DFT results

| compound | system | method | remark | result |
|---|---|---|---|---|
| amorphous InGaZnO_x (In/Ga/Zn molar ratio 3/2/1) | metal with a share of the trapped electrons at interstitial H (charge -1; with two electrons trapped on metals) | LAK on r2SCAN geometries | such values missed their lab check, which had only other elements; a learned potential made the glass; most sites may ionize in a larger cell; some sites include a lasting rearrangement of the glass; most sites are probably less stable than at charge +1 | size of the quadrupole coupling C_Q of ¹¹⁵In (mean over 45 sites where that is In) 259 MHz; size of the quadrupole coupling C_Q of ¹¹⁵In (lowest of 45 sites where that is In) 103 MHz; size of the quadrupole coupling C_Q of ¹¹⁵In (highest of 45 sites where that is In) 454 MHz; scatter (1σ) of the size of the quadrupole coupling C_Q of ¹¹⁵In (over 45 sites where that is In) 85 MHz; size of the quadrupole coupling C_Q of ¹¹⁵In (mean over the 10 sites where it's bonded to 3 O) 296 MHz; size of the quadrupole coupling C_Q of ¹¹⁵In (mean over the 22 sites where it's bonded to 4 O) 271 MHz |
| amorphous In-Zn oxide (In:Zn = 1:1) | nearest metal to an H on metal at an O vacancy holding one H (charge -1; with two electrons trapped on metals) | HSE06 on r2SCAN geometries | such values missed their lab check, which had only other elements; a learned potential made the glass; most sites may ionize in a larger cell; some sites aren't minima in HSE06; most sites are probably less stable than at charge +1 | size of the quadrupole coupling C_Q of ¹¹⁵In (mean over 5 sites where that is In) 263 MHz; size of the quadrupole coupling C_Q of ¹¹⁵In (lowest of 5 sites where that is In) 136 MHz; size of the quadrupole coupling C_Q of ¹¹⁵In (highest of 5 sites where that is In) 518 MHz; scatter (1σ) of the size of the quadrupole coupling C_Q of ¹¹⁵In (over 5 sites where that is In) 151 MHz |
| indium gallium oxide (amorphous, 3 In per 1 Ga) | metal with a share of the trapped electrons at an O vacancy (charge 0) | LAK on r2SCAN geometries | such values missed their lab check, which had only other elements; a learned potential made the glass; most sites may ionize in a larger cell; some sites aren't minima in HSE06; some sites include a lasting rearrangement of the glass | size of the quadrupole coupling C_Q of ¹¹⁵In (mean over 36 sites where that is In) 219 MHz; size of the quadrupole coupling C_Q of ¹¹⁵In (lowest of 36 sites where that is In) 97 MHz; size of the quadrupole coupling C_Q of ¹¹⁵In (highest of 36 sites where that is In) 402 MHz; scatter (1σ) of the size of the quadrupole coupling C_Q of ¹¹⁵In (over 36 sites where that is In) 72 MHz; size of the quadrupole coupling C_Q of ¹¹⁵In (mean over the 5 sites where it's bonded to 3 O) 311 MHz; size of the quadrupole coupling C_Q of ¹¹⁵In (mean over the 17 sites where it's bonded to 4 O) 208 MHz |
| indium gallium oxide (amorphous, 1 In per 1 Ga) | metal atom (of those within 4 Å) whose 1s level changes most at an O vacancy (charge +2) | HSE06 on r2SCAN geometries | such values missed their lab check, which had only other elements; a learned potential made the glass; some sites aren't minima in HSE06; some sites include a lasting rearrangement of the glass | size of the quadrupole coupling C_Q of ¹¹⁵In (mean over the 7 sites where it's bonded to 6 O) 260 MHz |